Simulation summary

rVV10 run on C10H2F4O2Se in P-1, #2 (remark: without LO-TO splitting) finished: highest phonon wavenumber at q = 0 (without LO–TO splitting) = 3192 cm-1
BLYP run on Ca2MgO3 in Immm, #71 finished: compression modulus = 111 GPa
LDA run on C8H12S4 in P-1, #2, at 1.5 GPa (remark: doubtful) finished: effective mass of electrons = 2.23 m_e
LDA run on carbon bisulfide (CS2) in P42/mnm, #136 finished: compression modulus = 9 GPa
RPA@PBEsol run on Mn2AlZn in P4/mmm, #123 (remark: doubtful: it includes the strain energy of another functional's geometry) finished: formation enthalpy = -0.08 eV/atom
PBE run on V2B2C in Cmcm, #63 finished: volume = 8.2 Å^3/atom
HSEsol run on Pb3SrTa2O9 in P-3m1, #164, on the lattice of Ba3SrTa2O9 finished: computed min. direct gap = 3.687 eV
r2SCAN run on Ta2TiNb12 in I4/m finished: D(E) averaged from about 0.4 eV below to about 0.4 eV above EF = 1.381 states/eV per atom
GW (G₀W₀@PBEsol) run on K2MgCl2I2 in I4/mmm finished: computed min. direct gap = 5.971 eV, median photon energy of the optical transitions = 10.37 eV
HSE06 run on ordered BaSn0.75Ge2.25 in Cm, #8, +1.6% uniaxial strain along [001], other dimensions held finished: D(E) averaged from about 0.4 eV below to about 0.4 eV above EF = 0.347 states/eV per atom, total energy per atom referenced to zero strain = 1.637 meV atom⁻¹, uniaxial stress (tension positive) = 1.169 GPa
HSE06 run on Sr2PdH4 in I4/mmm finished: computed min. direct gap = 1.972 eV
PBEsol run on LaCr2Si2 in I4/mmm, #139, +1.6% uniaxial strain along [110] finished: cell length a = 4.047 angstrom, c = 10.61 angstrom, density = 5.715 g/cm³, ⟨dNN⟩ = 2.580 angstrom, shortest La–neighbor distance in the first coordination shell = 3.110 angstrom, largest La–ligand distance in the first coordination shell = 3.337 angstrom
r2SCAN+rVV10 run on GeSe3 in P21/m, #11, +0.8% biaxial strain in the (001) plane finished: largest Ge–ligand distance in the first coordination shell = 3.100 angstrom
LDA (VWN) run on Fe2CoNi in P4/mmm, #123, -4.5% biaxial strain in the (110) plane, other dimensions held finished: total magnetic moment per atom = 1.82 μB per atom
rVV10 run on CH6BF4N3 in R3m, #160, at 2 GPa (remark: without LO-TO splitting) finished: highest phonon wavenumber at q = 0 (without LO–TO splitting) = 3524 cm-1
HLE17 run on C5FeO5 in C2/c, #15, at 6 GPa finished: computed bandgap energy = 3.41 eV